With PET-OMat-S (machine-learned potential), we obtain for MgNiFe4O8 in R3m, #160 (+3.38% shear strain between [11-20] and [0001]) a strain energy Es of 2.154 meV per atom and a τ of 1.873 GPa.
Calculations on rhombohedral tungsten(IV) sulfide with rVV10 yield a bulk modulus B of 60 GPa. In the lab, WS2 (P63/mmc) shows a bulk modulus of 61 GPa.
With MACE-MPA-0 (machine-learned potential), we obtain for Ga7InAs8 in Pm a Debye temperature derived from elastic moduli of 271.7 K.
With PET-MAD-S 1.6+D3(BJ) (machine-learned potential), we obtain for InAl3O6 in R3, #146 (-1.5% biaxial strain in the (10-10) plane) a strain energy Es of 5.700 meV per atom and a direction-averaged in-plane stress σip (positive for tension) of -6.643 GPa.
Calculations on RuSbAs in Pmn2_1, #31 with DFT (PBE) yield a first-shell As bond distance (max.) of 2.719 Å.
With MACE-MPA-0 (machine-learned potential), we obtain for Ba2BiTaO6 in R-3 (-1% biaxial strain in the (0001) plane) a volume per atom of 16.2 Å³/atom.
Calculations on Dy3Mn2C6 in P6_3/m, #176 with DFT (PBE) yield a ΔEf of -0.29 eV per atom.
Calculations on In2GaAs3 in Imm2, #44 (+2.25% shear strain between [001] and [100]) with DFT (PBE) yield a strain energy Es of 1.583 meV per atom and a τ of 0.828 GPa.